DFT results

splitting of a free TiF3(NH2) molecule into neutral TiF2(NH2) and F fragments by r2SCAN-D4//ωB97X-D3(BJ) (remark: not checked against measurements) => bond dissociation energy at 0 K 6.02 eV
the gas-phase dissociation HfCl3(OiPr) → HfCl3 + OiPr by r2SCAN-D4//ωB97X-D3(BJ) (remark: not checked against measurements) => bond dissociation energy at 0 K 5.30 eV
gas-phase dissociation CuCp(thf) → Cu(thf) + Cp, thf: tetrahydrofuran by B2GP-PLYP-D3(BJ)//ωB97X-D3(BJ) (remark: not checked against measurements) => bond dissociation energy at 0 K 3.23 eV
gas-phase dissociation Ru(dmbd) → Ru + dmbd, dmbd: 2,3-dimethylbutadiene by CCSD(T)//ωB97X-D3(BJ) (remark: not checked against measurements; some of this molecule's thresholds have a large triples correction; an atom's spin-orbit lowering may be too small) => bond dissociation energy at 0 K 2.57 eV